DFT results

1. Mg2Ge3O8 (No. 12), Fe_Mg, at the defect's most favorable μ limit: r²SCAN with HSE06 band edges energy of defect formation with the Fermi level at the gap centre -0.35 eV
2. zincblende GaN, S_N, at the defect's most favorable μ limit: r²SCAN with HSE06 band edges (remark: further charges may be stable) energy of defect formation with the Fermi level at the gap centre 0.99 eV